DFT results

LAK on r2SCAN geometries predicts that an O atom (bonded to 1 Ga and 2 Zn; 3.11 Å from the defect) at an O vacancy holding one H (charge +1; as H on metal; the missing O was bonded to 1 Ga and 3 Zn; nearest metals Ga at 1.7 Å, Zn at 2.0 Å, Zn at 2.3 Å, Zn at 2.6 Å and Ga at 3.8 Å) in amorphous InGaZnO4 of low density (4.75 g/cm³) (remark: such values missed their lab check; a learned potential made the glass) has a ¹⁷O QCC (C_Q) of 3.44 MHz.